DFT-HSE06 gives MgCd2Se3 (space group Cmc21) (-1% biaxial strain in the (001) plane) a lowest zone-center optical phonon frequency (negative if imaginary) of 39.70 cm⁻¹.
DFT-r2SCAN predicts that Mg2SnSe4 (space group I-42m) has a lowest zone-center optical phonon frequency (negative if imaginary) of 69.71 cm⁻¹, a relative permittivity εr (electronic contribution, averaged over directions) of 5.069, a long-wavelength index of refraction (isotropic average) of 2.251 and a birefringence Δn (ne − no) of 0.060.
HISS predicts that monoclinic Mo₂HfO₈ (space group C2/c, No. 15) has a lowest zone-center optical phonon frequency (negative if imaginary) of 70.38 cm⁻¹.
MACE-MPA-0 (machine-learned potential) gives Pd₃V₂Nb (space group P4/mmm, No. 123) a lowest zone-center optical phonon frequency (negative if imaginary) of 79.82 cm⁻¹.
DFT-PBEsol predicts that Pb₅C₄Ge (space group I-4m2, No. 119) (-0.5% biaxial strain in the (001) plane) has a lowest zone-center optical phonon frequency (negative if imaginary) of 26.63 cm⁻¹.
DFT-HSE06 gives Zn₂Pt₂ZrSr (space group P-3m1, No. 164) a lowest zone-center optical phonon frequency (negative if imaginary) of 61.45 cm⁻¹.
WC predicts that ferroelectric LiNbO3 (space group R3c) has a lowest zone-center optical phonon frequency (negative if imaginary) of 147.9 cm⁻¹.
PET-OMAD-S (machine-learned potential) predicts that GaW₂C (space group R3m, No. 160) (-1.2% biaxial strain in the (0001) plane) has a lowest zone-center optical phonon frequency (negative if imaginary) of 89.26 cm⁻¹.
DFT-r2SCAN predicts that Pb₆S₅Se (space group C2/m, No. 12) has a lowest zone-center optical phonon frequency (negative if imaginary) of 24.00 cm⁻¹.
GFN1-xTB (tight binding) gives Al₃P₂As (space group I-4m2, No. 119) (+1% biaxial strain in the (001) plane) a lowest zone-center optical phonon frequency (negative if imaginary) of 84.23 cm⁻¹.
DFT-PBEsol gives orthorhombic BaSi2 (space group Pnma) (-1% uniaxial strain along [010]) a lowest zone-center optical phonon frequency (negative if imaginary) of 55.36 cm⁻¹.
DFT-HSE06 gives In₃Mg (space group I4/mmm, No. 139) (on the lattice of TiIn3) a lowest zone-center optical phonon frequency (negative if imaginary) of 69.64 cm⁻¹.
r2SCAN+D3(BJ)-ATM gives VYO₄ (space group I4₁/amd, No. 141) a lowest zone-center optical phonon frequency (negative if imaginary) of 87.31 cm⁻¹, a relative permittivity εr (electronic contribution, averaged over directions) of 3.973, a long-wavelength index of refraction (isotropic average) of 1.993 and a birefringence Δn (ne − no) of 0.187. In the lab, VYO4 (I41/amd) shows a refractive index of 1.98 (zircon type, at 589 nm, synthetic) and a size of the birefringence of 0.2268 (single crystal, at 589 nm, positive uniaxial).
MACE-MPA-0 (machine-learned potential) predicts that CoZr₂Si₂ (space group Immm, No. 71) (on the lattice of Zr2PdSi2) has a lowest zone-center optical phonon frequency (negative if imaginary) of 117.1 cm⁻¹.
SevenNet-0 (machine-learned potential) gives RbBrF₂ (space group P6₃/mmc, No. 194) (-2% biaxial strain in the (0001) plane) a lowest zone-center optical phonon frequency (negative if imaginary) of 21.91 cm⁻¹.
PET-OMat-S (machine-learned potential) predicts that Nb5Cr (space group Cmmm) (at 15 GPa) has a lowest zone-center optical phonon frequency (negative if imaginary) of 129.9 cm⁻¹.
DFT-HSE06 gives Cd₅SSe₃Te (space group R3m, No. 160) (at 4 GPa) a lowest zone-center optical phonon frequency (negative if imaginary) of 18.90 cm⁻¹.
GAM predicts that BaO₂ (space group Cmcm, No. 63) (-3.6% uniaxial strain along [010], other dimensions held) (remark: doubtful: it relaxed to a cell whose proportions differ from the given one's by over 8%) has a lowest zone-center optical phonon frequency (negative if imaginary) of 90.82 cm⁻¹, a relative permittivity εr (electronic contribution, averaged over directions) of 3.065 and a long-wavelength index of refraction (isotropic average) of 1.751. In the lab, unstrained BaO2 (I4/mmm) shows a refractive index of 1.85 (at 589 nm, greatest principal value).
DFT-PBEsol predicts that Zn₃BeTe₄ (space group P3m1, No. 156) has a lowest zone-center optical phonon frequency (negative if imaginary) of 35.45 cm⁻¹.
MACE-MPA-0 (machine-learned potential) predicts that Sr2ZnO2Cl2 (space group C2/m) has a lowest zone-center optical phonon frequency (negative if imaginary) of 55.48 cm⁻¹.
DFT-HSE06 predicts that Mo₅Ti (space group Cmmm, No. 65) (on the lattice of VMo5) has a lowest zone-center optical phonon frequency (negative if imaginary) of 206.4 cm⁻¹.
DFT-PBEsol predicts that B₄P₃Sb (space group P3m1, No. 156) (+0.5% uniaxial strain along [1-100]) has a lowest zone-center optical phonon frequency (negative if imaginary) of 104.1 cm⁻¹.
DFT (LDA) predicts that Ga₃BP₄ (space group P-4m2, No. 115) (+0.75% biaxial strain in the (001) plane) has a lowest zone-center optical phonon frequency (negative if imaginary) of 85.23 cm⁻¹.
DFT-HSE06 predicts that CdPt₂Ca₂ (space group Immm, No. 71) has a lowest zone-center optical phonon frequency (negative if imaginary) of 74.77 cm⁻¹.
DFT-HSE06 predicts that Au₂RbPS₄ (space group I222, No. 23) (on the lattice of RbAu2PSe4) has a lowest zone-center optical phonon frequency (negative if imaginary) of 21.80 cm⁻¹.
DFT-PBEsol predicts that Sn₄S₇Se (space group R3m, No. 160) (at 6 GPa) has a lowest zone-center optical phonon frequency (negative if imaginary) of 49.07 cm⁻¹, a lattice thermal conductivity at 300 K, averaged over x, y and z of 7.227 W m⁻¹ K⁻¹, a lattice contribution to the thermal conductivity normal to the c axis at 300 K of 6.939 W m⁻¹ K⁻¹, a lattice thermal conductivity κL along c at 300 K of 7.802 W m⁻¹ K⁻¹ and an average lattice thermal conductivity of the isotopically pure crystal at 300 K of 7.372 W m⁻¹ K⁻¹.
DFT-r2SCAN gives In₃Se₂S₂ (space group C2/m, No. 12) a lowest zone-center optical phonon frequency (negative if imaginary) of 58.82 cm⁻¹.
EAM (force field) gives TiPd4 (space group I4/m) a lowest zone-center optical phonon frequency (negative if imaginary) of 116.6 cm⁻¹.
PET-OMat-S (machine-learned potential) gives Ga₆PtNiCo₄ (space group I4/mmm, No. 139) (at 15 GPa) a lowest zone-center optical phonon frequency (negative if imaginary) of 80.87 cm⁻¹.
GAM predicts that AlIn₅P₄Sb₂ (space group P3m1, No. 156) has a lowest zone-center optical phonon frequency (negative if imaginary) of 26.01 cm⁻¹.
DFT-PBEsol gives Y3SbS2 (space group Immm) a lowest zone-center optical phonon frequency (negative if imaginary) of 70.54 cm⁻¹.
PET-OMAD-S (machine-learned potential) predicts that PbZnSr₂Te₄ (space group P2/m, No. 10) has a lowest zone-center optical phonon frequency (negative if imaginary) of -33.23 cm⁻¹.